| formula | symmetry | case | method | maximum first-shell bond length around nitrogen [Å] | mean lateral strain ε_lat [%] |
|---|---|---|---|---|---|
| orthorhombic BaSiN2 | #64 | ε_[010] = +1%, uniaxial | PBE | 1.794 | -0.202 |